Computed values

crystal, symmetry, functional, result
ordered Mn2CoGe0.5Si0.5, P-4m2, DFT-r2SCAN, net magnetization 0.24 T; spin polarisation at the Fermi level 75 %
cubic NaMn7O12, -, r²SCAN+U, shear modulus G 84.1 GPa; Young's modulus 221 GPa; Poisson coefficient 0.32; mass per unit volume 5.07 g cm⁻³; bulk modulus under hydrostatic loading 201 GPa; universal anisotropy index A^U 0.07
Sc2GaGe2, Immm, DFT-r2SCAN, "real part of the dielectric function at 633 nm 0.63; optical dielectric constant (imaginary part, 633 nm) 20"
Rb2UOCl5, I4mm, r²SCAN+U, total magnetic moment per atom 0.11 μB per atom
Ba2SrWN4, Pmn21, DFT-r2SCAN, ΔE(VB1–VB2) 0.29 eV
PbLa2S4, I-42d, r²SCAN+SOC, valence-band spin splitting Δ_v 6 meV; conduction band spin-splitting energy 11 meV
In8Ga3Bi2, C2/m, DFT-r2SCAN, interband part of Im ε(ω) at a photon energy of 0.5 eV 211; interband part of Im ε(ω) at a photon energy of 0.75 eV 135; interband part of Im ε(ω) at a photon energy of 1 eV 89; interband part of Im ε(ω) at a photon energy of 1.25 eV 60; interband part of Im ε(ω) at a photon energy of 1.5 eV 43; interband part of Im ε(ω) at a photon energy of 2 eV 24
Y8C3O, R-3m, r²SCAN+rVV10, yttrium 4d occupation number per atom 1.8; band center ε_4d − E_F of occupied Y states -1.84 eV; carbon 2p occupation number per atom 3.3; band center ε_2p − E_F of occupied C states -2.20 eV; oxygen 2p occupation number per atom 4.9; band center ε_2p − E_F of occupied O states -5.73 eV